When interstitial H near the Al2O3/In-terminated InP(001) interface (1.5 Å into the InP from interface 2, the lower cation-terminated (001) face of InP against Al2O3, bonded to 1 P at charge +1, bonded to 2 In at charge -1) is calculated with HISS (remark: one site in one model; one charge is only metastable; the same calculation in HSE06 missed its lab check), the transition level above valence band of InP (+1/0) is 2.06 eV, the transition level above valence band of InP (+1/-1) is 1.91 eV and the transition level above valence band of InP (0/-1) is 1.76 eV.